Simulation summary

Task: estimate the r2SCAN+rVV10 result for LaYRu (#107).
Answer: average QTAIM atomic volume of La 27.9 Å3, average QTAIM atomic volume of Y 23.7 Å3 and average QTAIM atomic volume of Ru 29.0 Å3

Task: estimate the DFT-r2SCAN result for NaNiH₃ (#221).
Answer: average QTAIM atomic volume of Na 7.6 Å3, average QTAIM atomic volume of Ni 12.2 Å3 and average QTAIM atomic volume of H 6.4 Å3

Q: What does DFT-r2SCAN give for LiRhGeO₄ (#74)?
A: The average QTAIM atomic volume of Li is 3.3 Å3, the average QTAIM atomic volume of Rh is 12.2 Å3, the average QTAIM atomic volume of Ge is 6.3 Å3 and the average QTAIM atomic volume of O is 12.7 Å3.

Q: What does r2SCAN+rVV10 give for Hg₂Sb₃Cl (#15)?
A: The average QTAIM atomic volume of Hg is 28.7 Å3, the average QTAIM atomic volume of Sb is 31.5 Å3 and the average QTAIM atomic volume of Cl is 31.6 Å3.

Task: estimate the r2SCAN+U result for LiNiCo2F8 (Cmmm).
Answer: average QTAIM atomic volume of Li 3.0 Å3, average QTAIM atomic volume of Ni 8.7 Å3, average QTAIM atomic volume of Co 8.1 Å3 and average QTAIM atomic volume of F 12.9 Å3

Task: estimate the DFT-r2SCAN result for Ba₂Ge₃ (#44).
Answer: average QTAIM atomic volume of Ba 30.3 Å3 and average QTAIM atomic volume of Ge 33.3 Å3

Task: estimate the DFT-r2SCAN result for Ag₈In₂Ga₃ (#10).
Answer: average QTAIM atomic volume of Ag 18.9 Å3, average QTAIM atomic volume of In 20.2 Å3 and average QTAIM atomic volume of Ga 16.2 Å3

Task: estimate the DFT-r2SCAN result for Au₅Ge₂Sb₂ (#12).
Answer: average QTAIM atomic volume of Au 24.0 Å3, average QTAIM atomic volume of Ge 17.6 Å3 and average QTAIM atomic volume of Sb 24.2 Å3